Calculated properties

crystal	space group	system	method	total spin moment ms of the cell [μ_B]	largest local magnetic moment (spin contribution) [μ_B]
rhombohedral ScMg2SbO6	R3	neutral Sb-site vacancy, simulation box of 40 atoms	DFT (PBEsol)	5	0.622